At the r²SCAN level, LiLuSe2 (space group R-3m, #166) shows an average volume per atom of 22.2 Å³/atom.